DFT results

[Mn(H2PO4)(H2O)5]²⁺(aq), octahedral, quintet, ligand bound by 1 phosphoryl O, protonated at phosphoryl O ×2; ligand, in any protonation state: phosphate by ωB97M-V/SMD//B3LYP-D4 with no outer waters → Mn–ligand phosphoryl O Wiberg bond index 0.57, minimum manganese–water Wiberg bond index 0.18, Mn–H₂O Wiberg bond order (highest value) 0.34